Calculated properties

- gas-phase dissociation AlCl3(NCMe) → AlCl3 + MeCN, NCMe: acetonitrile: ωB97M-V//ωB97X-D3(BJ) (remark: not checked against measurements) bond cleavage energy at 0 K 1.22 eV
- O atom loss from gaseous SiOI2 to form SiI2: PBE0-D3(BJ)//ωB97X-D3(BJ) (remark: not checked against measurements) bond cleavage energy at 0 K 5.36 eV
- gas-phase dissociation nBu → C2H5 + C2H4, parent molecule: butyl radical: CCSD(T)//ωB97X-D3(BJ) (remark: not checked against measurements) bond cleavage energy at 0 K 0.91 eV
- Si5H12 → Si(SiH3)3 + SiH3 (gas phase): r²SCAN-D4//ωB97X-D3(BJ) (remark: not checked against measurements) bond cleavage energy at 0 K 2.90 eV
- F atom loss from gaseous SnF4(NH3) to form SnF3(NH3): r²SCAN-D4//ωB97X-D3(BJ) (remark: not checked against measurements) bond cleavage energy at 0 K 4.74 eV
- gas-phase dissociation SiMe2I2 → SiMe2I + I: CCSD(T)//ωB97X-D3(BJ) (remark: not checked against measurements) bond cleavage energy at 0 K 3.24 eV
- F atom loss from gaseous PHF2 to form PHF: r²SCAN-D4//ωB97X-D3(BJ) (remark: not checked against measurements) bond cleavage energy at 0 K 5.09 eV
- I atom loss from gaseous GeFI to form GeF: r²SCAN-D4//ωB97X-D3(BJ) (remark: not checked against measurements) bond cleavage energy at 0 K 2.97 eV
- Cl atom loss from gaseous AlCl2(OSiH3) to form AlCl(OSiH3): r²SCAN-D4//ωB97X-D3(BJ) (remark: not checked against measurements) bond cleavage energy at 0 K 4.92 eV
- Br atom loss from gaseous TaOBr2 to form TaOBr: ωB97M-V//ωB97X-D3(BJ) (remark: not checked against measurements; a ground state's spin is unsure) bond cleavage energy at 0 K 4.53 eV
- gas-phase dissociation SiMe2(NH2) → SiMe(NH2) + CH3: PBE0-D3(BJ)//ωB97X-D3(BJ) (remark: not checked against measurements) bond cleavage energy at 0 K 2.21 eV
- gas-phase dissociation AlH2(NHtBu) → AlH(NHtBu) + H: ωB97M-V//ωB97X-D3(BJ) (remark: not checked against measurements) bond cleavage energy at 0 K 3.72 eV
- gas-phase dissociation ZnH(OEt) → ZnH + OEt: CCSD(T)//ωB97X-D3(BJ) (remark: not checked against measurements; a structure keeps a stray imaginary mode) bond cleavage energy at 0 K 3.93 eV
- gas-phase dissociation CuCp(PMe3) → CuCp + PMe3: ωB97M-V//ωB97X-D3(BJ) (remark: not checked against measurements) bond cleavage energy at 0 K 2.13 eV
- Cl atom loss from gaseous IrCl3(NH2) to form IrCl2(NH2): B2GP-PLYP-D3(BJ)//ωB97X-D3(BJ) (remark: not checked against measurements; spin-contaminated) bond cleavage energy at 0 K 2.15 eV
- TiCl(NH2)2 → TiCl(NH2) + NH2 (gas phase): B2GP-PLYP-D3(BJ)//ωB97X-D3(BJ) (remark: not checked against measurements) bond cleavage energy at 0 K 4.03 eV